DFT results

TiPd2In [P4/mmm] by PBEsol -> DOS within ~0.2 eV of EF 0.579 states/eV per atom, mean Fermi velocity ⟨vF⟩ 3.383 10⁵ m/s, directionally averaged bare plasma frequency 3.866 eV, Drude ħω_p (ab-plane component) 4.302 eV, unscreened plasma frequency along c 2.798 eV, (ρλ)_avg over directions 16.20 10⁻¹⁶ Ω m²